{"compound": "Al3ZrHf2", "space_group": "No. 65", "method": "HSE06", "volume [Å3/atom]": 18.9}
{"compound": "SnMoS4", "space_group": "No. 82", "method": "PBEsol", "volume [Å3/atom]": 27.3}
{"compound": "Ta5NbIr2Ni4", "space_group": "I4/mmm", "method": "PBEsol", "volume [Å3/atom]": 14.5}
{"compound": "Cd2Pb4Se5Te", "space_group": "No. 164", "method": "PBEsol", "volume [Å3/atom]": 27.1}
{"compound": "ZnTi2La", "space_group": "No. 123", "method": "AM05", "volume [Å3/atom]": 19.3}
{"compound": "Mn8N", "space_group": "No. 225", "method": "HSE06", "volume [Å3/atom]": 16.7}
{"compound": "Li4TeSeS4", "space_group": "No. 12", "method": "SCAN+rVV10", "volume [Å3/atom]": 18.8}
{"compound": "ordered Ta0.5Nb0.5Sb", "space_group": "No. 25", "method": "r²SCAN+SOC", "volume [Å3/atom]": 21.2}
{"compound": "Mg2Cd2SeTe3", "space_group": "No. 25", "method": "r2SCAN", "volume [Å3/atom]": 32.6}
{"compound": "AlGaInAs3", "space_group": "No. 20", "method": "mBEEF", "volume [Å3/atom]": 24.7}
{"compound": "SnAg2BeTe4", "space_group": "No. 121", "method": "r²SCAN+D3(BJ)-ATM", "volume [Å3/atom]": 29.9}
{"compound": "TeI3", "space_group": "No. 8", "method": "r²SCAN+D3(BJ)", "volume [Å3/atom]": 42.7}